Hf2CrPd (P4/mmm) / DFT-r2SCAN / mean atoms-in-molecules (AIM) charge on Hf 1.14 e / mean atoms-in-molecules (AIM) charge on Cr -0.83 e / mean atoms-in-molecules (AIM) charge on Pd -1.44 e
Ca8AuBi5 (I-4) / r²SCAN+rVV10 / mean atoms-in-molecules (AIM) charge on Ca 1.38 e / mean atoms-in-molecules (AIM) charge on Au -1.22 e / mean atoms-in-molecules (AIM) charge on Bi -1.96 e
NiMgAs (P4/nmm) / DFT-r2SCAN / mean atoms-in-molecules (AIM) charge on Mg 1.62 e / mean atoms-in-molecules (AIM) charge on Ni -0.27 e / mean atoms-in-molecules (AIM) charge on As -1.35 e
MgAs2O4 (P42/mbc) / DFT-r2SCAN / mean atoms-in-molecules (AIM) charge on Mg 1.76 e / mean atoms-in-molecules (AIM) charge on As 1.79 e / mean atoms-in-molecules (AIM) charge on O -1.34 e
In2GeS (I-42d) / r²SCAN+rVV10 / mean atoms-in-molecules (AIM) charge on In 0.78 e / mean atoms-in-molecules (AIM) charge on Ge -0.56 e / mean atoms-in-molecules (AIM) charge on S -1.00 e
ScAg2YSe4 (P2/m) / DFT-r2SCAN / mean atoms-in-molecules (AIM) charge on Ag 0.45 e / mean atoms-in-molecules (AIM) charge on Y 1.95 e / mean atoms-in-molecules (AIM) charge on Sc 1.82 e / mean atoms-in-molecules (AIM) charge on Se -1.17 e
HoPmK2Te4 (P2/m) / r²SCAN+rVV10 / mean atoms-in-molecules (AIM) charge on K 0.79 e / mean atoms-in-molecules (AIM) charge on Pm 1.78 e / mean atoms-in-molecules (AIM) charge on Ho 1.81 e / mean atoms-in-molecules (AIM) charge on Te -1.29 e
Y3Ni6Ga2 (Im-3m) / DFT-r2SCAN / mean atoms-in-molecules (AIM) charge on Y 1.46 e / mean atoms-in-molecules (AIM) charge on Ni -0.59 e / mean atoms-in-molecules (AIM) charge on Ga -0.36 e
Ba3GeO5 (R3m) / DFT-r2SCAN / mean atoms-in-molecules (AIM) charge on Ba 1.56 e / mean atoms-in-molecules (AIM) charge on Ge 2.38 e / mean atoms-in-molecules (AIM) charge on O -1.41 e
Ac2CuRuO6 (I4/m) / r²SCAN+U / mean atoms-in-molecules (AIM) charge on Cu 1.16 e / mean atoms-in-molecules (AIM) charge on Ac 2.29 e / mean atoms-in-molecules (AIM) charge on Ru 1.82 e / mean atoms-in-molecules (AIM) charge on O -1.26 e
Hf3GeCN (P-3m1) / DFT-r2SCAN / mean atoms-in-molecules (AIM) charge on Hf 1.78 e / mean atoms-in-molecules (AIM) charge on Ge -1.19 e / mean atoms-in-molecules (AIM) charge on C -2.15 e / mean atoms-in-molecules (AIM) charge on N -2.00 e
Bi2SnAu3 (Cmcm) / r²SCAN+rVV10 / mean atoms-in-molecules (AIM) charge on Au -0.58 e / mean atoms-in-molecules (AIM) charge on Sn 0.73 e / mean atoms-in-molecules (AIM) charge on Bi 0.51 e